Simulation summary

## Li4ZrO4 (space group No. 63)
HSE results
theoretical band gap: 6.10 eV